1. polar orthorhombic (Pca21) Hf$_{0.5}$Zr$_{0.5}$O$_2$ with Al on 6.25% of the cation sites and compensating vacancies on 1.56% of the O sites, (001)-oriented film at -3% biaxial strain, single Hf$_{15}$Zr$_{15}$Al$_2$O$_{63}$ special quasirandom structure, lowest unconstrained polarization-switching path found for 32 formula units: HSE06 on r2SCAN+rVV10 geometries (remark: not checked against measurements) switching barrier 34.6 meV per formula unit